Calculated properties

Task: estimate the MS2 result for hexagonal close-packed ruthenium (at p = 10 GPa).
Answer: near-Fermi-level density of states (DOS, window half-width ≈ 0.2 eV) 0.752 states/eV per atom and avg. Fermi velocity vF 6.839 10⁵ m/s

Task: estimate the PBEsol result for MnFe5Ni6 (space group No. 123) (-1% (001) biaxial strain).
Answer: cell parameter a 2.435 Å, cell length c 21.46 Å, mass density 8.961 g cm⁻³, mean nearest-neighbour (NN) spacing 2.435 Å, d_min(Mn–first shell) 2.435 Å and maximum first-shell Mn–neighbour separation r_max 2.466 Å

Q: What does PBE+D3(BJ) give for B2NP (space group No. 187)?
A: The E_f is 0.2 eV/atom.

Task: estimate the r²SCAN result for B1 silicon carbide.
Answer: bulk elastic modulus 265 GPa
In the lab, SiC (phase not stated) shows a bulk modulus of 221 GPa.

Q: What does r²SCAN give for Ti2Nb3Mo3 (space group No. 25) (+1.2% (010) biaxial strain)?
A: The V/N is 17 Å³ per atom.

Q: What does MACE-MPA-0 (machine-learned potential) give for YLuAl2O6 (space group No. 164) (+2% (0001) biaxial strain)?
A: The total energy per atom referenced to zero strain is 5.862 meV/atom and the half-trace of the in-plane stress tensor (compression negative) is 3.883 GPa.

Task: estimate the PBEsol result for a nanosheet of ordered MoS0.5Se1.5 (both in-plane lattice constants changed by -0.75%) (remark: doubtful).
Answer: electron affinity χ 4.0 eV

Q: What does PBE give for Cr4Mn4Ge7 (space group No. 139)?
A: The V/N is 14 Å³ per atom.